[B2GP-PLYP-D3(BJ)//ωB97X-D3(BJ)] gas-phase dissociative ionization e⁻ + AlCl2(NEt2) → AlCl(NEt2) + Cl⁺ + 2 e⁻ (remark: not checked against measurements): thermodynamic energy threshold E_thr at 0 K = 17.95 eV
[PBE0-D3(BJ)//ωB97X-D3(BJ)] the gas-phase dissociative ionization e⁻ + IrCp(CO)(NCMe) → IrCp(NCMe) + CO⁺ + 2 e⁻, NCMe: acetonitrile (remark: not checked against measurements): thermodynamic energy threshold E_thr at 0 K = 16.92 eV
[ωB97M-V//ωB97X-D3(BJ)] gas-phase DEA reaction AlCl3(CO) + e⁻ → AlCl2(CO) + Cl⁻ (remark: not checked against measurements): thermodynamic energy threshold E_thr at 0 K = 1.52 eV
[B2GP-PLYP-D3(BJ)//ωB97X-D3(BJ)] gas-phase dissociative electron attachment e⁻ + Hf(iPr)(OMe)3 → Hf(OMe)3⁻ + iPr (remark: not checked against measurements): thermodynamic energy threshold E_thr at 0 K = 2.61 eV
[ωB97M-V//ωB97X-D3(BJ)] gas-phase electron-impact dissociative ionization C6F14 + e⁻ → F⁺ + CF3CFCF2CF2CF2CF3 + 2e⁻, parent molecule: perfluorohexane: thermodynamic energy threshold E_thr at 0 K = 22.34 eV
[ωB97M-V//ωB97X-D3(BJ)] electron-impact cracking of AlCl3 gas to AlCl2⁺ + Cl + 2e⁻ (remark: not checked against measurements): thermodynamic energy threshold E_thr at 0 K = 12.74 eV
[PBE0-D3(BJ)//ωB97X-D3(BJ)] gas-phase ion-pair formation e⁻ + PMe2(iPr) → PMe(iPr)⁺ + CH3⁻ + e⁻ (remark: not checked against measurements): thermodynamic energy threshold E_thr at 0 K = 10.43 eV
[ωB97M-V//ωB97X-D3(BJ)] gas-phase ion-pair formation e⁻ + SnMe3(Me-amd) → SnMe2(Me-amd)⁺ + CH3⁻ + e⁻, Me-amd: N,N'-dimethylacetamidinato (remark: not checked against measurements): thermodynamic energy threshold E_thr at 0 K = 7.63 eV
[PBE0-D3(BJ)//ωB97X-D3(BJ)] gas-phase DEA channel As(CF3)3 + e⁻ → As(CF3)2⁻ + CF3 (remark: not checked against measurements): thermodynamic energy threshold E_thr at 0 K = 0.02 eV
[B2GP-PLYP-D3(BJ)//ωB97X-D3(BJ)] gas-phase dissociative electron attachment e⁻ + HfCpCl → HfCp⁻ + Cl (remark: not checked against measurements; a ground state's spin is unsure; spin-contaminated): thermodynamic energy threshold E_thr at 0 K = 5.23 eV
[ωB97M-V//ωB97X-D3(BJ)] gas-phase ion-pair formation e⁻ + SiMe2(NHMe) → SiMe2⁻ + NHMe⁺ (rearranged) + e⁻ (remark: not checked against measurements): thermodynamic energy threshold E_thr at 0 K = 8.65 eV
[r2SCAN-D4//ωB97X-D3(BJ)] the gas-phase dissociative electron attachment e⁻ + MoCl2Br3 → MoClBr3 + Cl⁻ (remark: not checked against measurements): thermodynamic energy threshold E_thr at 0 K = -1.56 eV
[r2SCAN-D4//ωB97X-D3(BJ)] gas-phase DEA reaction Al(SiCl3)Cl2 + e⁻ → Al(SiCl3)Cl + Cl⁻ (remark: not checked against measurements): thermodynamic energy threshold E_thr at 0 K = 1.28 eV
[PBE0-D3(BJ)//ωB97X-D3(BJ)] gas-phase ion-pair formation e⁻ + SnMe2(tBu) → SnMe2⁻ + tBu⁺ + e⁻ (remark: not checked against measurements): thermodynamic energy threshold E_thr at 0 K = 7.19 eV
[ωB97M-V//ωB97X-D3(BJ)] gas-phase ion-pair formation e⁻ + MoCp2H → MoCpH⁺ + Cp⁻ + e⁻ (remark: not checked against measurements): thermodynamic energy threshold E_thr at 0 K = 9.47 eV
[r2SCAN-D4//ωB97X-D3(BJ)] EI fragmentation SnH(SiH3) + e⁻ → [SiH3]⁺ + SnH + 2e⁻ (gas phase) (remark: not checked against measurements): thermodynamic energy threshold E_thr at 0 K = 10.39 eV
[CCSD(T)//ωB97X-D3(BJ)] gas-phase dissociative ionization e⁻ + GeH2(NMe2) → GeH2 + NMe2⁺ + 2 e⁻ (remark: not checked against measurements; a ground state's spin is unsure; the ion is taken intact, though it has a lower isomer): thermodynamic energy threshold E_thr at 0 K = 11.07 eV
[B2GP-PLYP-D3(BJ)//ωB97X-D3(BJ)] gas-phase DEA reaction SO2F + e⁻ → SOF + O⁻ (remark: not checked against measurements): thermodynamic energy threshold E_thr at 0 K = 2.18 eV
[PBE0-D3(BJ)//ωB97X-D3(BJ)] the gas-phase dissociative electron attachment e⁻ + MoCp(allyl)(CO) → Mo(allyl)(CO)⁻ + Cp (remark: not checked against measurements; a ground state's spin is unsure): thermodynamic energy threshold E_thr at 0 K = 3.49 eV
[r2SCAN-D4//ωB97X-D3(BJ)] gas-phase dipolar dissociation e⁻ + Mo(C2H4)(CO)2 → Mo(CO)2⁻ + C2H4⁺ + e⁻ (remark: not checked against measurements): thermodynamic energy threshold E_thr at 0 K = 10.77 eV
[ωB97M-V//ωB97X-D3(BJ)] the gas-phase dissociative electron attachment e⁻ + BCl3(NHMe2) → BCl2(NHMe2)⁻ (as loosely held pieces) + Cl (remark: not checked against measurements): thermodynamic energy threshold E_thr at 0 K = 4.70 eV
[B2GP-PLYP-D3(BJ)//ωB97X-D3(BJ)] gas-phase ion-pair formation e⁻ + Ti(OMe)3 → Ti(OMe)2⁺ + OCH3⁻ + e⁻ (remark: not checked against measurements): thermodynamic energy threshold E_thr at 0 K = 9.48 eV
[PBE0-D3(BJ)//ωB97X-D3(BJ)] gas-phase reaction e + SiCl → Cl⁺ + Si + 2e (remark: not checked against measurements): thermodynamic energy threshold E_thr at 0 K = 17.39 eV
[ωB97M-V//ωB97X-D3(BJ)] the gas-phase dissociative ionization e⁻ + TiCl4(OH2) → TiCl3(OH2) + Cl⁺ + 2 e⁻ (remark: not checked against measurements): thermodynamic energy threshold E_thr at 0 K = 15.98 eV